Simulation summary

DFT (PBE) gives a neutral interstitial H atom (Hᵢ) in PtHg₄ (Im-3m, no. 229) (25 atoms/cell) a max. displacement of host atoms of 0.234 Å. DFT (r2SCAN) gives ordered Hf₀.₂Ti₀.₈N (R-3m, no. 166) a lattice constant a of 3.045 Å and a c-axis length of 37.08 Å.